Relaxed structures from a DFT study of interstitial O near the interface of amorphous HfO2 on amorphous InGaZn4O7

They can include metastable forms and reference structures, such as a clean host or a free molecule. Learned potentials proposed many of the starting structures, and made any amorphous part.

A periodic cell (Ga22Hf80In22O315Zn88, charge -1, net moment 1 μB), relaxed in HSE06:
527
Lattice="11 11 0 -11 11 0 0 0 26.5684" pbc="T T T"
O -6.552 8.543 0.152
O 4.349 8.635 0.159
In 2.333 2.654 0.484
O 2.953 6.441 0.533
O 0.016 7.007 0.523
O -0.048 18.153 0.584
O 2.916 17.476 0.653
O 6.748 8.96 0.916
In 1.459 13.486 0.86
O -1.294 20.557 0.863
O -4.222 8.852 1.049
O -1.211 9.363 0.973
Zn 0.154 10.756 1.049
Zn -10.841 10.931 0.976
Zn -3.622 6.993 1.131
Zn -3.696 18.084 1.096
O -9.081 10.043 1.174
O 1.427 4.344 1.273
O -4.879 5.521 1.339
O -4.88 16.513 1.286
Zn 2.781 8.31 1.379
Zn -8.167 8.381 1.37
Zn 5.824 12.757 1.429
O 5.094 10.943 1.537
Zn -4.996 12.666 1.518
O 1.257 15.455 1.451
O 1.815 9.914 1.561
In 7.951 10.514 1.578
O -5.786 10.853 1.641
In -2.924 10.303 1.714
Zn 4.37 6.037 1.906
O -0.131 12.544 2.034
Zn 4.374 17.029 1.989
Zn -7.667 11.005 2.145
Zn -0.762 7.747 2.187
Zn 3.271 11.016 2.2
Zn -0.892 18.969 2.175
O -0.368 1.263 2.261
O -3.106 12.264 2.267
O 7.66 12.395 2.385
O -8.319 12.836 2.377
Zn 5.489 9.104 2.482
O 2.603 12.841 2.487
O -5.58 14.14 2.509
Zn -5.474 9.051 2.612
O 5.322 14.235 2.557
O -2.158 4.048 2.715
Zn -4.129 4.311 2.714
O -2.146 15.04 2.697
Zn -4.116 15.359 2.663
O -2.532 7.159 2.788
Ga -1.697 13.293 2.77
O -2.591 18.196 2.769
Ga -1.815 2.27 2.879
O -6.871 7.804 2.885
O 4.163 7.773 2.86
Zn 1.46 5.074 3.023
Zn 1.447 16.145 3.195
Zn 0.988 1.835 3.504
O 3.449 5.351 3.544
O 0.152 6.428 3.636
O 7.006 9.893 3.572
O 3.417 16.405 3.628
O -3.958 9.871 3.66
Zn 0.978 12.813 3.73
In -7.249 14.179 3.693
O 0.088 17.449 3.698
In 3.707 14.192 3.751
O -0.774 20.135 3.919
O -0.76 9.105 3.977
O -7.079 10.577 4.027
In -1.99 5.635 4.136
O 3.957 10.579 4.054
In -1.978 16.663 4.106
O 1.693 3.471 4.322
Zn 8.188 8.655 4.444
Zn -5.264 11.176 4.395
Zn 5.775 11.191 4.387
O 1.701 14.508 4.442
Zn -2.744 8.658 4.541
O -1.051 12.829 4.515
O -1.193 1.891 4.631
O -3.954 4.856 4.632
Ga 3.579 6.98 4.585
O 2.173 8.321 4.605
O -3.95 15.86 4.587
Ga 3.55 18.031 4.622
O 2.129 19.348 4.598
Zn 10.118 10.963 4.659
Ga 0.406 7.875 4.779
Zn -0.836 10.894 4.756
Ga 0.35 18.916 4.781
O -9.761 11.313 5.045
O -5.984 13.071 5.01
O 5.005 13.069 5.046
O 1.255 11.273 5.114
Ga -8.329 10.028 5.183
Ga 2.717 9.994 5.192
Zn -4.624 14.348 5.503
Zn 6.345 14.35 5.529
O -2.754 7.138 5.705
O -5.987 7.39 5.681
O 5.013 7.359 5.685
O -2.744 18.156 5.664
Zn 1.041 4.647 5.803
O -0.966 4.955 5.867
Zn 1.016 15.677 5.901
O -0.99 15.925 5.86
Zn -4.504 17.135 6.048
Zn -4.522 6.136 6.078
O -2.125 10.372 6.119
O 8.878 10.398 6.089
Zn -1.437 14.026 6.1
Zn -1.468 3.069 6.158
O 2.385 6.042 6.172
O 2.357 17.085 6.272
O -5.022 10.848 6.386
O 5.988 10.818 6.391
Ga 1.153 1.355 6.588
O 0.085 7.888 6.589
O 0.048 18.913 6.587
Ga 1.182 12.327 6.662
O -3.241 13.395 6.726
Zn 5.301 8.93 6.808
Zn -5.682 8.973 6.757
Zn -6.353 12.323 6.752
Zn 4.669 12.279 6.772
O 7.721 13.419 6.805
O 0.486 3.014 6.907
O -7.736 9.492 6.883
O 3.257 9.462 6.912
Ga -3.335 11.487 6.936
Ga 7.667 11.484 6.937
O 0.464 13.975 6.929
O -5.648 15.496 6.882
O 5.348 15.53 6.918
In -1.551 6.537 7.337
In -1.562 17.548 7.318
Zn 3.698 5.314 7.449
Zn -0.81 9.539 7.362
O -8.177 12.122 7.358
O 2.849 12.091 7.4
Zn -0.845 20.569 7.35
Zn 2.002 7.666 7.531
Zn 3.683 16.301 7.5
Zn 1.953 18.66 7.565
O 0.095 0.31 7.685
O 0.084 11.286 7.713
O -3.36 5.499 8.035
O -3.379 16.518 7.996
O -4.689 8.336 8.357
O 6.26 8.322 8.414
In 6.574 14.644 8.44
In -4.447 14.681 8.44
Ga 2.662 10.442 8.503
Ga -8.355 10.473 8.456
O -5.786 13.037 8.492
O 5.22 13.013 8.513
Zn 0.649 3.903 8.695
O -0.317 5.583 8.748
O -1.648 8.383 8.738
O 7.68 11.24 8.748
O -3.327 11.254 8.745
Zn 0.632 14.881 8.721
O -0.321 16.572 8.717
O -1.636 19.399 8.747
O 3.47 6.88 8.758
O 1.433 20.112 8.832
O 2.606 4.163 8.911
O 1.433 9.09 8.861
O 2.6 15.148 8.904
O 3.465 17.902 8.859
Zn -7.696 13.368 9.202
Zn 3.318 13.356 9.216
Ga 0.244 0.942 9.414
Ga 0.243 11.915 9.447
Zn -6.385 8.356 9.479
In -4.262 6.448 9.631
O 4.183 10.237 9.64
O -6.825 10.26 9.587
Zn -5.27 11.539 9.586
Zn 5.745 11.514 9.61
In -4.257 17.5 9.601
Zn 4.56 8.303 9.665
O -0.309 2.611 9.798
In -3.339 9.343 9.804
In 7.694 9.348 9.827
O -8.954 11.798 9.808
O 2.044 11.79 9.823
O -0.321 13.584 9.812
O 5.342 15.899 10.047
O -5.644 15.944 10.053
In -0.133 8.928 10.254
In -0.086 19.964 10.283
In 3.303 5.557 10.421
O -0.898 10.872 10.379
O 10.117 10.919 10.387
Zn -2.764 12.356 10.437
Zn 8.272 12.352 10.438
O -3.657 14.128 10.402
O 7.37 14.12 10.42
Ga -0.713 16.94 10.448
Ga -0.73 5.917 10.476
In 3.298 16.518 10.454
O -2.571 6.108 10.902
O -4.943 7.987 10.858
O 6.226 8.049 10.924
O -2.557 17.129 10.856
O -6.95 13.139 11.044
O 0.536 18.145 11.034
O 0.467 7.158 11.098
O -4.124 10.997 11.08
O 6.922 11.014 11.104
O 4.065 13.108 11.055
Zn -5.448 14.385 11.381
Zn 5.571 14.353 11.376
O -2.095 8.876 11.481
In -7.669 11.011 11.528
O -2.011 19.891 11.492
Zn -2.56 4.256 11.65
O 3.739 7.337 11.576
In 3.345 11.023 11.557
Zn -2.571 15.283 11.604
O -0.541 4.559 11.72
O -0.569 15.568 11.691
Zn -0.241 2.62 11.76
Zn -0.244 13.636 11.769
O -9.402 9.839 11.921
O 1.597 9.91 11.976
Zn 2.023 8.044 12.116
O 2.304 15.622 12.078
O 3.705 17.934 12.053
O 2.42 4.742 12.152
Zn -1.562 10.623 12.238
Zn 2.046 18.982 12.15
Zn 9.442 10.638 12.263
O -1.927 12.599 12.284
O 9.085 12.615 12.325
Zn -8.26 13.729 12.389
Zn 2.742 13.695 12.415
Zn -2.717 18.409 12.51
Zn -2.683 7.388 12.56
Ga -5.837 7.955 12.586
Ga 5.174 8.031 12.582
O -6.289 9.744 12.559
O 4.762 9.832 12.629
O 1.041 1.864 12.949
Zn -4.639 10.802 12.937
Zn 6.429 10.833 12.967
O 1.013 12.873 12.979
Zn 0.571 5.491 13.08
Zn 0.562 16.459 13.055
O -5.852 15.029 13.206
O 5.15 15.029 13.179
O -4.446 7.029 13.415
O 6.528 7.045 13.411
O -7.236 11.944 13.444
O 3.704 11.995 13.481
O -2.818 15.107 13.524
O -2.807 4.111 13.572
Zn 3.483 16.128 13.624
O 1.468 7.157 13.737
Zn -9.946 10.872 13.683
Zn 1.057 10.891 13.713
Zn 3.479 4.997 13.826
O -4.454 12.632 13.786
O 6.55 12.65 13.816
O 1.384 18.133 13.753
O -1.415 6.656 13.884
O -0.787 9.97 13.871
Ga -2.727 13.284 13.86
Ga 8.285 13.285 13.909
O -1.47 17.678 13.861
O -0.789 20.986 13.906
Zn -4.502 5.094 13.993
Zn -4.489 16.112 13.956
Zn -0.225 8.124 14.32
O -3.825 9.598 14.262
O 7.216 9.609 14.293
Zn -0.27 19.12 14.342
O 2.942 3.156 14.396
O 2.949 14.242 14.413
O -0.064 4.281 14.619
O 4.508 8.169 14.636
Zn -6.922 10.261 14.581
Zn 4.081 10.307 14.607
O -0.062 15.285 14.614
O -6.47 8.202 14.689
Hf -6.186 13.23 14.697
Hf 4.806 13.277 14.69
O -8.804 9.723 14.863
O 2.213 9.756 14.928
Hf 1.109 2.686 15.001
Hf 1.13 13.708 14.984
O -1.668 12.539 15.164
O 9.32 12.546 15.23
Hf -1.722 5.239 15.349
Hf -1.72 16.266 15.321
Hf 2.596 7.734 15.419
Hf -2.252 10.332 15.358
Hf 8.779 10.334 15.43
O 3.11 16.775 15.44
Hf 2.574 18.722 15.397
O 3.063 5.766 15.548
Hf -4.484 7.858 15.518
Hf 6.549 7.871 15.511
O -3.718 5.917 15.618
O -10.025 11.837 15.559
O 0.979 11.87 15.601
O -3.725 16.906 15.593
O -6.239 11.68 16.01
O 4.775 11.726 16.027
O 0.651 7.948 16.131
O -2.521 8.359 16.091
O -5.94 14.767 16.079
O 5.104 14.798 16.056
O 0.652 18.939 16.147
O -2.852 3.759 16.232
O -2.803 14.757 16.197
O -2.521 19.36 16.151
O -3.481 11.492 16.477
O -0.75 10.005 16.616
O 7.545 11.466 16.583
O -0.718 20.985 16.672
O 1.825 3.324 16.781
O 1.826 14.32 16.805
Hf -9.663 10.268 16.852
Hf 1.312 10.289 16.873
O -5.6 6.591 17.013
O 5.424 6.605 16.998
O -5.112 9.114 16.998
O 5.859 9.148 16.954
O -1.175 6.027 17.118
O -8.066 8.777 17.141
Hf 3.373 15.647 17.125
O -1.187 17.03 17.079
Hf 3.396 4.63 17.238
O 2.918 8.75 17.2
Hf -2.26 13.062 17.201
Hf 8.709 13.095 17.294
Hf -4.397 4.747 17.404
Hf -0.902 8.04 17.444
Hf -4.375 15.741 17.372
Hf -0.851 19.011 17.519
Hf -5.15 11.078 17.642
Hf 5.846 11.125 17.674
O -0.772 3.49 17.964
O -9.05 11.717 18.027
O 1.943 11.701 18.09
O -0.753 14.519 18.052
Hf -6.522 7.939 18.175
Hf 4.537 7.956 18.166
O -0.847 1.033 18.32
O -0.829 12.033 18.273
O -3.738 13.883 18.297
O 2.961 17.254 18.307
O 7.272 13.967 18.417
Hf 0.915 2.309 18.501
O 3.051 6.261 18.45
Hf 0.898 13.312 18.511
O -6.042 15.317 18.55
O 4.873 15.304 18.496
O 0.34 9.366 18.626
O 0.473 20.322 18.639
O -3.281 16.834 18.727
O -3.283 5.864 18.782
O -2.248 8.643 18.899
O -6.294 9.896 18.936
O -3.456 11.32 18.911
O 4.766 9.904 18.954
O -2.186 19.723 18.973
O 2.436 3.78 19.109
O 7.523 11.43 19.055
Hf -1.361 5.097 19.171
O -5.905 12.497 19.168
O 5.04 12.515 19.171
O 2.305 14.829 19.186
Hf -1.412 16.122 19.175
O 0.184 17.748 19.225
O 0.302 6.821 19.339
Hf -1.64 10.596 19.553
Hf 9.342 10.687 19.647
O -5.374 7.427 19.826
O 5.665 7.474 19.845
Hf 1.847 5.61 20.138
Hf -6.789 14.229 20.117
Hf 4.167 14.241 20.068
Hf 1.815 16.703 20.058
Hf -3.766 13.004 20.238
Hf -3.315 7.597 20.253
Hf 7.696 7.737 20.336
O 0.729 1.827 20.449
O -2.246 3.677 20.448
O 0.164 4.412 20.386
Hf 1.058 8.739 20.373
Hf 7.26 13.071 20.447
O -2.344 14.643 20.369
Hf 1.114 19.898 20.429
Hf -6.62 10.99 20.538
Hf 4.356 11 20.541
O 0.61 13.01 20.512
O 2.408 10.268 20.605
O 2.728 18.595 20.604
O -8.586 10.385 20.651
O -2.021 12.127 20.809
O -0.05 15.691 20.754
O 2.653 7.5 20.901
O 9.055 12.222 20.944
O -1.943 6.361 20.962
O -0.124 10.33 21.025
O -2.021 17.423 20.986
O -5.059 14.383 21.104
O 5.867 14.5 21.084
O -0.149 21.365 21.09
O -2.605 9.462 21.25
O -7.578 12.687 21.231
O 3.3 12.675 21.157
O 3.502 15.993 21.171
O 3.435 4.808 21.313
O 8.307 9.586 21.317
O -4.747 11.452 21.26
O 6.144 11.554 21.426
Hf -0.733 2.821 21.497
Hf -1.015 13.747 21.583
Hf -6.334 7.42 21.657
Hf 4.729 7.378 21.698
O 4.771 9.457 21.818
Hf 1.55 11.715 21.818
O -6.244 9.453 21.86
O -0.003 7.934 22.034
Hf -9.343 11.806 22.004
O -4.263 7.93 22.135
O -0.018 19.064 22.102
O 6.738 7.986 22.203
O 1.24 5.757 22.344
O 1.38 17.003 22.329
Hf -0.752 16.916 22.486
O 5.756 5.876 22.624
Hf -4.305 10.027 22.589
O 1.357 2.937 22.688
O -5.389 5.915 22.673
Hf -0.99 6.093 22.732
Hf 6.579 10.047 22.711
O 7.578 13.483 22.723
O -3.09 13.558 22.726
Hf -1.015 9.76 22.849
Hf 9.899 9.975 22.921
O -0.167 12.196 22.949
O 1.404 9.726 23.015
O 1.717 14.277 22.996
Hf -4.519 15.048 22.974
Hf 6.41 15.086 23.005
O -0.177 1.06 23.08
O -9.321 9.843 23.099
Hf 2.913 15.721 23.123
O -0.848 4.017 23.164
Hf 2.639 4.335 23.22
O -0.699 14.975 23.193
Hf 1.675 7.608 23.353
O 3.711 7.607 23.389
O 3.53 18.339 23.363
O -2.895 5.457 23.487
O -2.628 10.794 23.508
O -6.503 14.419 23.536
O -2.743 16.462 23.534
Hf 1.52 18.797 23.501
O 8.236 10.91 23.607
O 4.534 14.483 23.643
O -2.012 7.979 23.662
O 2.355 11.949 23.74
O -5.118 11.584 23.846
O -2.141 19.326 23.836
O -8.305 12.041 23.856
Hf -3.977 7.102 24.109
Hf -3.866 18.102 24.141
O 5.645 11.58 24.245
O 0.048 6.742 24.504
O -4.875 8.922 24.487
O 6.056 8.911 24.533
Hf 0.489 13.514 24.497
O -0.022 17.78 24.513
Hf 0.157 2.604 24.565
O 2.482 5.894 24.613
Hf -3.229 12.428 24.623
Hf 7.587 12.516 24.649
Hf -6.541 12.677 24.707
O -0.341 9.688 24.831
Hf 3.964 12.858 24.843
O -0.167 20.745 24.811
O -4.102 14.472 24.942
Zn -1.941 15.148 24.86
O 2.437 16.686 24.869
Hf 1.75 10.414 24.969
O 7.026 14.577 25.019
O 1.885 3.6 25.149
Zn -2.176 4.281 25.062
Hf -9.045 10.525 25.09
O -1.525 13.197 25.145
O -1.64 2.074 25.239
O 2.11 8.44 25.221
O -5.433 6.112 25.266
O 5.611 6.154 25.253
O 2.19 19.475 25.305
Hf 3.94 7.234 25.42
Hf -7.132 7.148 25.466
O 2.322 13.892 25.593
Hf -1.09 8.036 25.696
O -7.144 10.959 25.745
O -0.061 15.159 25.717
Hf -1.139 19.164 25.679
O -0.451 4.314 25.767
O 3.579 11.016 25.762
O -2.821 7.033 25.903
O -2.788 18.034 25.938
O 0.76 11.881 26.049
O 1.029 1.158 26.063
Hf 5.493 10.197 26.081
O -3.302 10.846 26.135
Hf 1.099 5.52 26.189
Hf -5.31 10.062 26.199
O -4.778 12.288 26.185
Zn -5.317 15.388 26.232
O -6.721 13.921 26.338
Zn 5.756 15.372 26.321
O 7.174 11.42 26.358
O 4.992 13.571 26.39
Hf 1.047 16.656 26.401
